Calculated properties

compound; symmetry; case; functional; remark; result
β-silicon nitride; P6_3/m; carbon–aluminum defect pair (C(N)–Al(Si)), in its lowest form at each charge; HSE06; not checked against measurements; "change in formation energy at a hydrostatic volume change of -1.5% (charge 0) 126 meV; change in formation energy at a hydrostatic volume change of +1.5% (charge 0) -130 meV; change in formation energy at -2% biaxial strain in the (001) plane (charge 0) 550 meV; change in formation energy at +2% biaxial strain in the (001) plane (charge 0) -645 meV; change in formation energy at -1% strain under uniaxial stress along [100] in the most favourable orientation (charge 0) 58 meV; change in formation energy at +1% strain under uniaxial stress along [100] in the most favourable orientation (charge 0) -106 meV"
O vacancy with 2 H atoms added near the interface between Al2O3 and cation-terminated In0.5Ga0.5As(001); -; 0.1 Å into the In0.5Ga0.5As from interface 1, the upper cation-terminated (001) face of In0.5Ga0.5As against Al2O3; HSE06; "one site in one model; not checked against measurements"; "binding energy (positive if bound) relative to 2 free H atoms (charge +2 before and after) 5.54 eV; binding energy (positive if bound) relative to 2 free H atoms (charge +1 before and after) 4.47 eV; binding energy (positive if bound) relative to 2 free H atoms (charge 0 before and after) 4.10 eV; binding energy (positive if bound) relative to 2 free H atoms (Fermi level at the VBM of In0.5Ga0.5As) 5.03 eV; binding energy (positive if bound) relative to 2 free H atoms (Fermi level at mid-gap of In0.5Ga0.5As) 4.51 eV; binding energy (positive if bound) relative to 2 free H atoms (Fermi level at the CBM of In0.5Ga0.5As) 4.10 eV"
the reaction Hf(cyclo[CCHCHCHCH])(Cp)* → Hf(Cp)* + cyclo[CCHCHCHCH]* on Si-terminated HfSi(210) (axes b < c < a); -; -; rev-vdW-DF2; this method puts whole depositions too far uphill; reaction energy (each species adsorbed separately) 0.30 eV
wurtzite AlN; P63mc; Zn on Al's site next to a vacancy of N, charge -1, spin 1/2, about Cs symmetry, nucleus: Al with 3 N at 1.88 to 1.91 Å, with the most spin; DD-PBE0 on HSE06 geometries; -; net spin on the atom (in its Voronoi cell) 0.195 electrons
a Si vacancy near the interface of Al2O3 on Si(001); -; 0.4 Å into the Si from interface 2, the lower (001) face of Si against Al2O3, at a site bonded to 2 O + 2 Si; HSE06; "one site in one model; includes a wider rearrangement of the stack; the carrier is trapped on other atoms nearby; its rebonding leaves an atom further out short of a bond; not converged with the cell's size; this method missed its lab check"; "effective correlation energy U (charge +1) 0.12 eV; effective correlation energy U (charge 0) 0.81 eV"
ZrO2:Sn (Pca2₁, Sn on 6.25% of cation sites); -; (001) film at 0% biaxial strain, one quasi-random Zr30Sn2O64 cell, lowest unconstrained path found for polarization reversal in 32 formula units; HSE06 on r2SCAN+rVV10 geometries; not checked against measurements; switching barrier 31.4 meV per formula unit
monoclinic gallium oxide; -; rhodium-for-gallium substitution (Rh(Ga)), charge +2, spin 1, on the Ga site with 6 O at a mean 2.00 Å, about Cs symmetry, nucleus: O with 1 Rh at 1.91 Å and 2 Ga at 1.91 Å, 1.91 Å from the atom with the most spin; HSE06; -; "isotropic ¹⁷O hyperfine coupling a -11.0 MHz; axial ¹⁷O hyperfine coupling b (A∥ = a + 2b) -13.2 MHz; net spin on the atom (in its Voronoi cell) 0.192 electrons; net s spin on the atom (in its PAW sphere) 0.004 electrons; net p spin on the atom (in its PAW sphere) 0.159 electrons"
vanadium aluminum carbide; P6_3/mmc; nitrogen trapped by the vanadium vacancy; RPBE on rescaled r2SCAN geometries; not checked against measurements; "log10 of the vacancies per host atom needed to trap half of the N (100 °C) -3.1; log10 of the vacancies per host atom needed to trap half of the N (400 °C) -2.4; log10 of the vacancies per host atom needed to trap half of the N (800 °C) -2.0"
bare (111)-oriented copper surface; -; "surface Cu atom (bonded to 9 Cu, and to O of the adsorbate; 0.1 Å above the adsorbate-free surface's top heavy atom; one of 2 alike) beside intact adsorbed Al(OMe)3, coverage 1.14 per nm²"; PBEsol ΔSCF on r2SCAN+rVV10 geometries; its lab check passed, but had no case like this; "core-level Cu 2p3/2 binding energy (from the Fermi level, calibrated to one measured line) 932.46 eV; core-level Cu 2p3/2 binding-energy shift (relative to the substrate's own line) -0.35 eV"
amorphous oxide with a metal composition of In:Ga:Zn = 1:3:6; -; Zn atom (bonded to 4 O at 1.94 to 2.09 Å), defect-free, quenched sample 6; r2SCAN with semicore states; "such values missed their lab check; a learned potential made the glass"; quadrupole coupling C_Q of ⁶⁷Zn 21.8 MHz
zircon-type ZrSiO4; -; hydrogen–vacancy defect pair (H(i)–V(Si)), charge -3; r²SCAN; such values missed their lab check; "initial-state O 1s binding-energy shift from the perfect crystal (one atom 1.3 Å from the defect's centre) -1.13 eV; initial-state O 1s binding-energy shift from the perfect crystal (one atom 1.8 Å from the defect's centre) -2.31 eV; initial-state O 1s binding-energy shift from the perfect crystal (one atom 1.9 Å from the defect's centre) -2.32 eV; initial-state O 1s binding-energy shift from the perfect crystal (one atom 2.0 Å from the defect's centre) -2.26 eV; initial-state O 1s binding-energy shift from the perfect crystal (one atom 3.2 Å from the defect's centre) -0.68 eV; initial-state O 1s binding-energy shift from the perfect crystal (mean over 3 atoms 3.3 Å from the defect's centre, the lower in value of 2 sorts there) -0.83 eV"
α-quartz silica; P3_221; sulfur–boron defect pair (S(O)–B(Si)), charge 0, spin 1/2, about C1 symmetry, nucleus: Si with 3 O at 1.61 Å and 1 S at 2.09 Å, 2.09 Å from the atom with the most spin; r2SCAN on HSE06 geometries; the isotropic part lacks core polarization; "isotropic ²⁹Si hyperfine coupling a 30.3 MHz; axial ²⁹Si hyperfine coupling b (A∥ = a + 2b) -0.54 MHz"
polar o-ZrO2 with 6.25% of the cations replaced by In and 1.56% of the O sites left vacant as compensation; -; clamped to the polar phase's (001) plane at -2% biaxial strain, in its own lowest orientation, one quasi-random Zr30In2O63 cell; LDA; not checked against measurements; energy relative to the polar Pca21 film -25.3 meV per formula unit
splitting of surface-bound SiH3N(CH3)2 into adsorbed SiH2N(CH3)2 and one hydrogen adatom on the silicon-terminated (112) face of tetragonal MoSi2 precovered with 8.1 chlorine atoms per square nanometer; -; 1.24 nm² cell; r2SCAN+rVV10//rev-vdW-DF2; "the same calculation in rev-vdW-DF2 missed its lab check on clean surfaces' barriers; the layer has a lower arrangement that the search missed; the saddle has no imaginary mode on a rigid slab; the surface itself rearranges; may include a further rebuilding of the surface; it binds differently on the clean surface"; energy of the transition state less that on the clean surface, both relative to the gas 2.02 eV
amorphous ternary oxide containing indium and zinc in a mole ratio of 1 to 1; -; "Zn atom (bonded to 4 O; 3.22 Å from the defect) at interstitial H (charge -1; as a hydroxyl; nearest metals Zn at 2.3 Å, In at 2.5 Å, Zn at 2.5 Å, Zn at 2.7 Å and In at 3.0 Å)"; HSE06 on r2SCAN geometries; "such values missed their lab check; a learned potential made the glass; it may ionize in a larger cell; metals trap two of the electrons, and in HSE06 such forms are almost never as stable as charge +1; includes a lasting rearrangement of the glass"; quadrupole coupling C_Q of ⁶⁷Zn 14.4 MHz
amorphous Ti60Al15C25; -; melt-quenched; PBEsol; "some light atoms bonded to each other; a learned potential made the glass"; density of states at the Fermi level 0.83 states/(eV atom)